Computed values

* amorphous phase of In-Ga-Zn-O with 1:3:2 cation stoichiometry, O atom (bonded to 1 In, 1 Ga and 1 Zn; 3.00 Å from the defect) at an O vacancy holding one H (charge +1; as H on metal; the missing O was bonded to 2 In and 1 Ga; nearest metals Ga at 1.8 Å, In at 2.1 Å, In at 2.2 Å, Ga at 3.1 Å and Ga at 3.2 Å): HSE06 on r2SCAN geometries (remark: such values missed their lab check; a learned potential made the glass) quadrupole coupling C_Q of ¹⁷O 4.70 MHz
* low-density amorphous InGaZnO4 (5.24 g/cm³), O atom (bonded to 1 In and 2 Ga; 2.89 Å from the defect) at an O vacancy (charge +2; the missing O was bonded to 1 In, 1 Ga and 1 Zn; nearest metals In at 2.2 Å, Zn at 2.7 Å, Ga at 2.8 Å, Zn at 3.0 Å and Zn at 3.2 Å): r²SCAN (remark: such values missed their lab check; a learned potential made the glass) quadrupole coupling C_Q of ¹⁷O 5.12 MHz, field-gradient asymmetry η 0.70
* In-Ga-O in the amorphous phase (In:Ga at. ratio 1:1), O atom (bonded to 4 In; 2.68 Å from the defect) at interstitial H (charge -1; as H on metal; nearest metals Ga at 1.6 Å, In at 1.8 Å, Ga at 3.3 Å, In at 3.3 Å and In at 3.5 Å): HSE06 on r2SCAN geometries (remark: such values missed their lab check; a learned potential made the glass; usually not the lowest form at this charge; includes a lasting rearrangement of the glass) quadrupole coupling C_Q of ¹⁷O -2.25 MHz
* In-Zn-O in the amorphous phase (In:Zn at. ratio 5:1), O atom (bonded to 3 In and 1 Zn; 2.80 Å from the defect) at an O vacancy holding two H (charge 0; as two H on metals; the missing O was bonded to 3 In; nearest metals In at 2.0 Å, In at 2.1 Å, In at 2.3 Å, In at 2.8 Å and In at 3.3 Å): r²SCAN (remark: such values missed their lab check; a learned potential made the glass; the sign means little, as η is near 1) quadrupole coupling C_Q of ¹⁷O 3.10 MHz, field-gradient asymmetry η 0.90
* amorphous phase of In-Ga-Zn-O with 3:1:1 cation stoichiometry, O atom (bonded to 4 In; 2.67 Å from the defect) at an O vacancy holding one H (charge +1; as H on metal; the missing O was bonded to 1 In and 3 Zn; nearest metals In at 2.0 Å, Zn at 2.1 Å, Zn at 2.2 Å, Zn at 2.7 Å and Zn at 3.2 Å): HSE06 on r2SCAN geometries (remark: such values missed their lab check; a learned potential made the glass) quadrupole coupling C_Q of ¹⁷O 3.18 MHz
* amorphous phase of In-Ga-Zn-O with 1:2:1 cation stoichiometry, O atom (bonded to 1 In and 2 Ga; to 1 In and 3 Ga without the defect; 1.55 Å from the defect) at interstitial H (charge -1; as a hydroxyl; nearest metals Ga at 2.4 Å, In at 2.5 Å, Ga at 2.8 Å, Ga at 2.9 Å and In at 3.0 Å): HSE06 on r2SCAN geometries (remark: such values missed their lab check; a learned potential made the glass; it may ionize in a larger cell; metals trap two of the electrons, and in HSE06 such forms are almost never as stable as charge +1; includes a lasting rearrangement of the glass) quadrupole coupling C_Q of ¹⁷O -3.73 MHz
* amorphous phase of In-Ga-Zn-O with 5:1:6 cation stoichiometry, O atom (bonded to 3 In and 1 Ga; 3.83 Å from the defect) at an O vacancy (charge 0; the missing O was bonded to 2 In and 2 Zn; nearest metals In at 1.4 Å, Zn at 2.2 Å, Zn at 2.6 Å, Zn at 2.6 Å and In at 2.7 Å): LAK on r2SCAN geometries (remark: such values missed their lab check; a learned potential made the glass; the sign means little, as η is near 1) quadrupole coupling C_Q of ¹⁷O 1.74 MHz
* amorphous In-Ga-Zn oxide (In:Ga:Zn = 3:1:2), O atom (bonded to 3 In and 1 Zn at 2.04 to 2.19 Å), defect-free, quenched sample 7: r²SCAN (remark: such values missed their lab check; a learned potential made the glass) quadrupole coupling C_Q of ¹⁷O -1.59 MHz, field-gradient asymmetry η 0.71
* In2O3 in the amorphous phase, O atom (bonded to 3 In at 2.11 to 2.21 Å), defect-free, quenched sample 1: LAK on r2SCAN geometries (remark: such values missed their lab check; a learned potential made the glass) quadrupole coupling C_Q of ¹⁷O 4.52 MHz
* amorphous phase of In-Ga-Zn-O with 4:1:1 cation stoichiometry, O atom (bonded to 3 In and 1 Zn at 2.08 to 2.21 Å), defect-free, quenched sample 3: r2SCAN with semicore states (remark: such values missed their lab check; a learned potential made the glass) quadrupole coupling C_Q of ¹⁷O 2.41 MHz
* amorphous phase of In-Ga-Zn-O with 4:2:3 cation stoichiometry, O atom (bonded to 1 In, 1 Ga and 2 Zn; 3.48 Å from the defect) at interstitial H (charge -1; as a hydroxyl; nearest metals In at 2.3 Å, Zn at 2.5 Å, In at 2.6 Å, Zn at 2.8 Å and In at 2.9 Å): HSE06 on r2SCAN geometries (remark: such values missed their lab check; a learned potential made the glass; metals trap two of the electrons, and in HSE06 such forms are almost never as stable as charge +1; includes a lasting rearrangement of the glass) quadrupole coupling C_Q of ¹⁷O -2.28 MHz
* amorphous phase of In-Ga-Zn-O with 2:2:1 cation stoichiometry, O atom (bonded to 1 In, 1 Ga and 1 Zn at 1.83 to 2.11 Å), defect-free, quenched sample 8: r2SCAN with semicore states (remark: such values missed their lab check; a learned potential made the glass) quadrupole coupling C_Q of ¹⁷O 3.26 MHz